DFT results

| crystal | symmetry | case | measured | method | remark | result |
|---|---|---|---|---|---|---|
| orthorhombic BiMg<sub>2</sub>VO<sub>6</sub> | Cmcm | - | density = 5.093 g/cm³ (single crystal, calculated from X-ray cell, single-crystal X-ray diffraction) | r2SCANh | - | theoretical direct gap E<sub>g</sub>^dir 4.62 eV; ρ 5.11 g/cc; decomposition energy (negative if stable) 5 meV per atom |
| monoclinic C<sub>2</sub>O<sub>2</sub>N<sub>2</sub>Br<sub>2</sub> | P2<sub>1</sub>/c | - | - | r2SCAN+rVV10 | - | B<sub>0</sub> 10 GPa |
| orthorhombic YTa<sub>2</sub>N<sub>4</sub> | Cmcm | S<sub>i</sub> | - | DFT-r2SCAN | with one N atom pushed out of its site | binding energy of a single interstitial S atom -5.13 eV; volume change on inserting one S atom 19.2 Å^3 |
| tetragonal AgCd<sub>2</sub>AlTe<sub>4</sub> | I-42m | - | - | G0W0 from r2SCAN (with r2SCAN's spin-orbit coupling added) | - | theoretical G0W0+SOC direct band gap 1.80 eV; theoretical G₀W₀+SOC gap difference E<sub>g</sub>(direct) − E<sub>g</sub>(fundamental) 0.00 eV |